Computed values

CCSD(T)//ωB97X-D3(BJ) predicts that the gas-phase dissociative electron attachment e⁻ + Sb(iPr)Cl2 → SbCl2 + iPr⁻ (remark: not checked against measurements) has a thermochemical threshold at 0 K of 2.56 eV.
CCSD(T)//ωB97X-D3(BJ) gives the gas-phase dissociative ionization e⁻ + AlMe(NH2)2 → AlMe(NH2)⁺ + NH2 + 2 e⁻ (remark: not checked against measurements) a thermochemical threshold at 0 K of 11.05 eV.
CCSD(T)//ωB97X-D3(BJ) predicts that the gas-phase electron-impact dissociative ionization e + NH2 → NH⁺ + H + 2e (remark: not checked against measurements; a ground state's spin is unsure; spin-contaminated) has a thermochemical threshold at 0 K of 17.42 eV.
B2GP-PLYP-D3(BJ)//ωB97X-D3(BJ) predicts that the gas-phase dissociative electron attachment e⁻ + SiF3(OEt) → SiF3 + OEt⁻ (remark: not checked against measurements) has a thermochemical threshold at 0 K of 3.78 eV.
B2GP-PLYP-D3(BJ)//ωB97X-D3(BJ) predicts that the ScF⁻ + O dissociation channel of electron attachment to an isolated ScOF molecule (remark: not checked against measurements) has a thermochemical threshold at 0 K of 5.99 eV.
CCSD(T)//ωB97X-D3(BJ) gives the capture of a free electron by vapor-phase RuBr2(CO) with dissociation to RuBr2⁻ + CO (remark: not checked against measurements) a thermochemical threshold at 0 K of -1.49 eV.
B2GP-PLYP-D3(BJ)//ωB97X-D3(BJ) predicts that the gas-phase dissociative electron attachment e⁻ + TaCl4(NC4H8) → TaCl3(NC4H8) + Cl⁻ (ligand: pyrrolidino) (remark: not checked against measurements) has a thermochemical threshold at 0 K of 0.52 eV.
B2GP-PLYP-D3(BJ)//ωB97X-D3(BJ) predicts that the electron-induced heterolytic cleavage RuOBr4 → RuOBr3⁺ + Br⁻ in the gas phase (remark: not checked against measurements) has a thermochemical threshold at 0 K of 7.33 eV.
CCSD(T)//ωB97X-D3(BJ) predicts that the gas-phase ion-pair formation e⁻ + TeBr → Te⁺ + Br⁻ + e⁻ (remark: not checked against measurements) has a thermochemical threshold at 0 K of 7.72 eV.
r2SCAN-D4//ωB97X-D3(BJ) predicts that dissociative ionization of gaseous ScCl3(C2H4) to ScCl3⁺ + C2H4 + 2e⁻ by electron impact (remark: not checked against measurements) has a thermochemical threshold at 0 K of 11.49 eV.
r2SCAN-D4//ωB97X-D3(BJ) gives the gas-phase dissociative ionization e⁻ + Rh(NMe2)3 → Rh(NMe2)2⁺ + NMe2 + 2 e⁻ (remark: not checked against measurements; the double hybrid and the other functionals disagree; a ground state's spin is unsure) a thermochemical threshold at 0 K of 9.03 eV.
CCSD(T)//ωB97X-D3(BJ) gives dissociative ionization of gaseous Te(CF3)Cl to TeCl⁺ + CF3 + 2e⁻ by electron impact (remark: not checked against measurements) a thermochemical threshold at 0 K of 10.92 eV.
PBE0-D3(BJ)//ωB97X-D3(BJ) gives the electron-induced heterolytic cleavage SeOF2 → SeF2⁺ + O⁻ in the gas phase (remark: not checked against measurements) a thermochemical threshold at 0 K of 12.87 eV.
B2GP-PLYP-D3(BJ)//ωB97X-D3(BJ) gives the gas-phase dissociative ionization e⁻ + Sb(vinyl)Cl2 → Sb(vinyl)Cl⁺ + Cl + 2 e⁻ (remark: not checked against measurements) a thermochemical threshold at 0 K of 11.04 eV.
ωB97M-V//ωB97X-D3(BJ) predicts that the gas-phase dissociative ionization e⁻ + C5F10O → i-C3F7⁺ + CF3CO + 2 e⁻ (parent molecule: perfluoro(3-methyl-2-butanone)) has a thermochemical threshold at 0 K of 13.23 eV.
B2GP-PLYP-D3(BJ)//ωB97X-D3(BJ) predicts that the gas-phase dissociative ionization e⁻ + TaI5 → TaI4 + I⁺ + 2 e⁻ (remark: not checked against measurements; includes a large, rough spin-orbit shift) has a thermochemical threshold at 0 K of 12.53 eV.
ωB97M-V//ωB97X-D3(BJ) gives the gas-phase ion-pair formation e⁻ + Ge(OH)(dmap) → Ge(OH)⁻ + dmap⁺ (rearranged) + e⁻ (dmap: 1-dimethylamino-2-propoxo) (remark: not checked against measurements) a thermochemical threshold at 0 K of 8.68 eV.
CCSD(T)//ωB97X-D3(BJ) predicts that the gas-phase ion-pair formation e⁻ + V(O)H3 → VH3⁺ (rearranged) + O⁻ + e⁻ (remark: not checked against measurements; some of this molecule's thresholds have a large triples correction) has a thermochemical threshold at 0 K of 12.16 eV.
ωB97M-V//ωB97X-D3(BJ) predicts that the gas-phase dissociative electron attachment e⁻ + SbH2(iPr) → SbH2 + iPr⁻ (remark: not checked against measurements) has a thermochemical threshold at 0 K of 2.39 eV.
ωB97M-V//ωB97X-D3(BJ) gives dissociative ionization of gaseous CF3COOH to CF3CO⁺ + OH + 2e⁻ by electron impact (parent molecule: trifluoroacetic acid) a thermochemical threshold at 0 K of 13.22 eV.
PBE0-D3(BJ)//ωB97X-D3(BJ) gives the dissociative attachment process e + Sn(SiCl3)Cl3 → Cl⁻ + Sn(SiCl3)Cl2 in the gas phase (remark: not checked against measurements) a thermochemical threshold at 0 K of 0.04 eV.
r2SCAN-D4//ωB97X-D3(BJ) gives the dissociative attachment process e + CrOCl3 → O⁻ + CrCl3 in the gas phase (remark: not checked against measurements) a thermochemical threshold at 0 K of 3.21 eV.
CCSD(T)//ωB97X-D3(BJ) gives the gas-phase electron-impact dissociative ionization e + InFBr → InF⁺ + Br + 2e (remark: not checked against measurements) a thermochemical threshold at 0 K of 11.24 eV.
r2SCAN-D4//ωB97X-D3(BJ) gives the gas-phase dissociative electron attachment e⁻ + RhI(CO)3 → Rh(CO)3 + I⁻ (remark: not checked against measurements) a thermochemical threshold at 0 K of -0.30 eV.